DFT results

r2SCAN predicts that Li at the Zn position adjacent to H in an interstitial position (Li_{Zn}–H_{i}) in indium gallium zinc oxide (P2/m) (host with row-type Ga–Zn order, defect in charge state q = 0) (remark: such values missed their lab check, which had only other elements) has an initial-state ΔBE(Zn 2p) vs. defect-free crystal (single atom at r = 3.7 Å from defect center) of -0.12 eV and an initial-state ΔBE(Ga 2p) vs. defect-free crystal (single atom at r = 3.8 Å from defect center) of -0.16 eV.

RPBE-D3//r2SCAN+rVV10 gives NH2 adsorbed on Si0.5Ge0.5(100), with OH on each dimer's Si and H on its Ge, on alternate sides of the row (coverage 0.82 per nm², intact) (remark: not checked against measurements; one random arrangement of the alloy; at best metastable, as a reacted form is lower in r2SCAN+rVV10; a bond of the surface opens) an adsorption energy, negative when adsorption is favourable of -2.03 eV.

RPBE//rev-vdW-DF2 predicts that the elementary step HCOOH* + Cl* → HCOO* + HCl* on W(110) (remark: not checked against measurements) has a reaction energy E_rxn, non-interacting separate adsorbates of 1.18 eV.

RPBE//rev-vdW-DF2 predicts that the reaction MoHCp2* → MoH(Cp)* + (Cp)* on Mo(111) (remark: this method puts whole depositions too far uphill) has a reaction energy E_rxn, non-interacting separate adsorbates of -1.05 eV.

r2SCAN+rVV10 gives magnesium- and tantalum-codoped wurtzite AlN, with 25% and 12.5% of cation sites occupied, respectively ((0001)-oriented film at -1% biaxial strain, single Al30Mg12Ta6N48 special quasirandom structure) an ECN of Al of 3.9, an average bond length l_av of Al of 1.889 Å, an ECN of Ta of 3.9, an average bond length l_av of Ta of 1.942 Å, an ECN of Mg of 3.9 and an average bond length l_av of Mg of 2.033 Å.

rev-vdW-DF2//r2SCAN+rVV10 gives the reaction GeH2* → Ge* + H2(g) (elimination from an adsorbed fragment; the group's H leaves with one of its own H atoms) bridging the two atoms of one dimer (Si and Si) on otherwise clean silicon (001)-(2×1) surface (2.36 nm² simulation cell) (remark: not checked against measurements) a net reaction energy to the desorbed, separated products of 0.62 eV.

rev-vdW-DF2 gives SiI4 adsorbate on the silicon-terminated (112) face of tetragonal-phase WSi2 (remark: this method missed its lab check; a pose with a barely broken bond is lower; some starts fell apart, so it may be short-lived) a surface binding energy of the adsorbate, E_b (negative if bound) of -0.81 eV and an E_form (ref. HI(g), SiH4(g), H2(g)) of -3.48 eV.

RPBE ΔSCF on r2SCAN+rVV10 geometries gives a C atom (in C5MoO5; bonded to O and Mo; one of 5 alike) of reacted Mo(CO)6 (split into C5MoO5 (on Al and Ni) and CO (on Ni)) on NiAl(110) (clean surface) (1.08 nm⁻² coverage) (remark: not checked against measurements; other products may be lower) a C 1s core-level shift (work function of the adsorbate-free surface added) with respect to C bound to O and Mo in gaseous molybdenum hexacarbonyl of -2.50 eV.

r2SCAN with HSE06 band edges gives Fe at the Mg position (Fe_{Mg}) in normal spinel magnesium aluminium oxide (remark: this method missed its lab check) a minimum stable charge q_min of -1 e.

LAK on r2SCAN geometries predicts that the 7 In atoms in amorphous In-Ga-Zn oxide (In:Ga:Zn = 1:3:6) (defect-free, quenched sample 1) (remark: such values missed their lab check, which had only other elements; a learned potential made the glass) has a mean absolute ¹¹⁵In NQCC (C_Q) over all In nuclei of 180 MHz, a mean indium-115 quadrupolar coupling magnitude C_Q for the 3 atoms with 5 oxygen nearest neighbours of 231 MHz and a mean indium-115 quadrupolar coupling magnitude C_Q for the 3 atoms with 6 oxygen nearest neighbours of 114 MHz.

CCSD(T)//ωB97X-D3(BJ) predicts that the gas-phase dissociation SiH3(nBu) → SiH3 + nBu (remark: not checked against measurements) has a bond dissociation energy (BDE) at 0 K of 3.61 eV.

r2SCAN-D4//ωB97X-D3(BJ) predicts that the gas-phase dissociative ionization e⁻ + GeH2Cl2 → GeH2Cl + Cl⁺ + 2 e⁻ (remark: not checked against measurements) has a thermodynamic threshold energy at 0 K of 17.05 eV.

transition-state theory on r2SCAN-D4//PBE0-D3(BJ) predicts that the gas-phase reaction Ti(OiPr)4 → TiH(OiPr)3 + Me2CO (remark: not checked against measurements; the saddle lies below the separated products) has a log10 of the high-pressure-limit rate constant in s⁻¹ at 200 °C of -7.5, a log10 of the high-pressure-limit rate constant in s⁻¹ at 300 °C of -3.8 and a log10 of the high-pressure-limit rate constant in s⁻¹ at 400 °C of -1.1.

PBEsol + Landauer transport predicts that the fcc Rh(111) / one sheet of 2H-MoS2 / fcc Rh(111) junction (listed from the bottom up, matched at 4:3:4 surface cells, strained by up to 1.3%, each crystal's close-packed rows turned from the last one's by 30° then 30°, the two leads twinned, taking the sheet's zigzag rows) (remark: the same calculation in r2SCAN missed its lab check on sharp joins of pure metals; an idealized interface) has an area-specific resistance of 1.76 fΩ m², an average electron reflection coefficient of 79.4 % and an area-normalised Landauer conductance, G/A of 0.4503 ×10¹⁵ S/m².

r2SCAN+rVV10 gives a free-standing (111) film of 3 cation layers cut from polar orthorhombic (Pca21) HfO2 (polar axis c, with 4 × (O replaced by 2 F) on each face per 45 Å² cell, faces named by its polarization as cut) (remark: not checked against measurements; the film left that phase as it relaxed, and what it became depends on the search) an interplanar spacing of cation planes 1 and 2, indexed from the surface the polarization points toward of 3.058 Å and an interplanar spacing of cation planes 2 and 3, indexed from the surface the polarization points toward of 3.393 Å.

ωB97X-D3(BJ) predicts that gaseous Zr(NH2)3(NMe2)⁺ (doublet, cation of: triamido(dimethylamido)zirconium) has a min. Zr-N distance (centre to ligand) of 2.007 Å, a longest Zr(center)–N(ligand) distance of 2.265 Å, a minimum N-Zr-N angle of 101 degrees and a maximum bond angle θ(N-Zr-N) of 116 degrees.

r2SCAN predicts that an O atom (bonded to 2 Ga and 1 Zn; 3.02 Å from the defect) at an O vacancy (charge 0; the missing O was bonded to 2 Ga and 2 Zn; nearest metals Ga at 1.5 Å, Ga at 1.7 Å, Zn at 2.5 Å, Zn at 2.6 Å and Ga at 3.3 Å) in amorphous Ga-Zn-O with Ga:Zn = 5:1 (remark: not checked against measurements; a learned potential made the glass; with the core hole its sign may differ) has an O 1s BE shift (initial state only) vs. mean O BE of the defect-free film of 0.27 eV and an initial-state chemical shift of the O 1s XPS binding energy from the same atom's defect-free value of 0.07 eV.

binary-encounter-Bethe (BEB) theory on Hartree-Fock orbitals with an ωB97M-V threshold predicts that gaseous In(NH2)3 (name: triamidoindium) (remark: not checked against measurements) has a total ionization cross section at an incident electron energy of 10 eV of 0.242 Å², a total ionization cross section at an incident electron energy of 12 eV of 0.896 Å², a total ionization cross section at an incident electron energy of 15 eV of 2.17 Å², a total ionization cross section at an incident electron energy of 20 eV of 4.52 Å², a total ionization cross section at an incident electron energy of 30 eV of 7.86 Å² and a total ionization cross section at an incident electron energy of 50 eV of 11.1 Å².

binary-encounter-Bethe (BEB) theory on Hartree-Fock orbitals with an ωB97M-V threshold predicts that gaseous GaCl(NH3) (name: amminechlorogallium) (remark: not checked against measurements) has a total ionization cross section at an incident electron energy of 70 eV of 9.77 Å², a total ionization cross section at an incident electron energy of 100 eV of 9.38 Å², a total ionization cross section at an incident electron energy of 200 eV of 7.42 Å², a total ionization cross section at an incident electron energy of 500 eV of 4.47 Å² and a total ionization cross section at an incident electron energy of 1000 eV of 2.78 Å².

r2SCAN-D4//PBE0-D3(BJ) predicts that the gas-phase reaction ZnMe(OEt) → Zn(OEt) + Me (remark: the same calculation in ωB97M-V missed its lab check) has an enthalpy of bond dissociation at 298 K of 294.6 kJ mol⁻¹.

ωB97M-V//PBE0-D3(BJ) gives the gas-phase reaction SeH(nPr) → SeH2 + propene (remark: not checked against measurements) a ΔH_298K for the reaction of 74.7 kJ mol⁻¹, a Gibbs free energy of reaction at 298 K and 1 bar of 31 kJ mol⁻¹, a Gibbs free energy of reaction at 500 K and 1 bar of 0.0 kJ mol⁻¹ and a Gibbs free energy of reaction at 700 K and 1 bar of -30 kJ mol⁻¹.

r2SCAN molecular dynamics predicts that a lattice As atom given an initial recoil energy in gallium monoarsenide (F-43m) (single 11.9 eV recoil event, 4 Ga nearest neighbours, 144-atom supercell at 0 K, initial velocity ~3° from [111] and 68° from the vector to one of those neighbours, aimed to miss the Ga atom 4.2 Å ahead by 2.1 Å) has a kinetic energy of the primary knock-on atom at 7.1 fs of 11.29 eV, a kinetic energy of the primary knock-on atom at 9.18 fs of 10.98 eV, a kinetic energy of the primary knock-on atom at 13.44 fs of 10.34 eV, a kinetic energy of the primary knock-on atom at 17.84 fs of 9.73 eV, a kinetic energy of the primary knock-on atom at 27.03 fs of 8.59 eV and a kinetic energy of the primary knock-on atom at 39.6 fs of 6.35 eV.

RPBE gives a single Ni adatom on TiN(111), with a full layer of NH in the places of the next N (unreacted with the surface) (remark: the same calculation in r2SCAN+rVV10 missed its lab check; an idealized termination) a binding energy relative to the free atom (positive = bound) of 2.32 eV.

PBEsol at r2SCAN's lattice predicts that C at the O position adjacent to H in an interstitial position (C_{O}–H_{i}) in corundum (aluminum(III) oxide) (charge +3, C1 symmetry, local vibrational mode: the 2nd highest of 4, a bend or wag of H across its bond to C) has a harmonic frequency ω of 1600 1/cm.

r2SCAN+rVV10 predicts that the reaction Si-CH3 + HCl → Si-Cl + CH4 of one molecule with one Si-CH3 bond in organosilicate glass (SiCOH) with one methyl group to three Si (modelled as Si30C10O55H30) (mean over 3 typical bonds) (remark: barely checked against measurements; the glass is a bond-switching model; probably about 0.2 eV too low, to judge by coupled cluster on molecules) has a reaction barrier measured from the free molecule and the empty glass of 1.71 eV and an activation energy relative to the molecule's lowest-energy state next to the bond of 1.96 eV.

r2SCAN + a Boltzmann size-effect model predicts that AlCTa2 MAX phase (P63/mmc) (single-crystalline, (10-11) top surface, in-plane current with I ⟂ [-12-10], specularity parameter p = 0 at all surfaces) (remark: not checked against measurements; its bulk resistivity comes from a calculation that missed its lab check) has a resistivity of a 5 nm wide square wire at 295 K of 152 μΩ-cm, a resistivity of a 10 nm wide square wire at 295 K of 102 μΩ-cm and a resistivity of a 20 nm wide square wire at 295 K of 75.4 μΩ-cm.

r2SCAN+rVV10 predicts that the reaction AsCl3(g) → AsCl2* + Cl* (dissociative adsorption) at two bonded surface atoms (bare Ge and bare Ge) on otherwise hydrogen-covered germanium (110) surface (1.36 nm² simulation cell) has a formed As-Ge bond length in the final state (FS) of 2.50 Å and a formed Cl-Ge bond length in the final state (FS) of 2.22 Å.

ωB97X-D3(BJ) gives gaseous Zr(NH2)4 (name: tetraamidozirconium) a r(Zr-N) (center to ligand) of 2.051 Å, a minimum N-Zr-N angle of 108 degrees and a maximum bond angle θ(N-Zr-N) of 110 degrees.

r2SCAN + Boltzmann transport with a constant mean free path gives the Sc-Ni-Sn compound ScNiSn (Pnma) (relaxed using the r2SCAN functional, b the shortest axis and c the longest) (remark: this method missed its lab check; so anisotropic that a polycrystal's value can lie far from the mean) an apparent carrier concentration from the magnitude of the mean Hall coefficient at 295 K of 1.79 ×10²² cm⁻³ and a Hall-effect mobility at 295 K per nm of carrier mean free path of 1.96 cm2/V·s.

PBEsol + defect scattering theory gives substitutional La (La_{Al}) in aluminium (Fm-3m) a residual resistivity per atomic percent in the dilute limit of 5.55 μΩ cm per at.%.

r2SCAN-D4/SMD//B3LYP-D4 predicts that Ge–N bond breaking by acid (H3O⁺) hydrolysis at an oxidized germanium nitride surface in water (cluster model: Ge(OH)3-NH2) (explicit solvation by 3 further H2O, 1 mol dm⁻³ etchant, by an associative mechanism) (remark: this method missed its lab check; the change with temperature is unreliable) has a log10 k (Eyring, per bond, k in s⁻¹, 80 °C, 1 M etchant) of 6.1 and a log10 k (Eyring, per bond, k in s⁻¹, 160 °C, 1 M etchant) of 7.3.

scalar-relativistic r2SCAN predicts that an isolated neutral B–Te atom pair (spin treatment: unrestricted, state: lowest found) has a 2M_S at R = 0.45 Å of 1, a 2M_S at R = 0.5 Å of 1, a 2M_S at R = 0.6 Å of 1, a 2M_S at R = 0.7 Å of 1, a 2M_S at R = 0.8 Å of 1 and a 2M_S at R = 0.9 Å of 1.